amorphous HfO2 with 6.7 OH per nm², reaction Hf(NMe2)4 → HfC8H24N4(H)* (in which the surface's O-H bond parts, with what it took from the surface in brackets; Hf(NMe2)4 = tetrakis(dimethylamido)hafnium) at a full inhibitor layer of benzoic acid (bound by PhCOOH + OH* → C7H5O2* + H2O; 5.0 per nm²), less one molecule per cell,, 1.19 nm² cell, gas at 10 Pa
functional: transition-state theory on HSE06-D3(BJ)//r2SCAN+rVV10
remark: not checked against measurements; from a constrained structure, not a true saddle; one patch of a glass that a learned potential made; the product can fall back, so it assumes a further step that takes 1 s; with estimated vibrations
log₁₀ of the net reaction rate per surface site (s⁻¹) at 150 °C, side reactions ignored: -20.8
log₁₀ of the net reaction rate per surface site (s⁻¹) at 250 °C, side reactions ignored: -20.8
log₁₀ of the net reaction rate per surface site (s⁻¹) at 350 °C, side reactions ignored: -20.8

TiN (100), bare, reaction Mo(CO)6 → Mo(CO)5* + CO* at a full inhibitor layer of methanesulfonic acid (bound by MeSO3H → CH3SO3* + ½ H2; 5.6 per nm²), less one molecule per cell,, 1.78 nm² of surface per supercell
functional: optB88-vdW//r2SCAN+rVV10
remark: not checked against measurements; a surface atom is drawn up, over an unknown barrier; from a constrained structure, not a true saddle; its electronic state is in doubt
ETS − E(separated reactants): 3.35 eV
energy barrier with respect to the adsorbed state: 4.34 eV
shift of the transition-state energy by the inhibitor, inhibited less uninhibited surface, each at its best site: 4.16 eV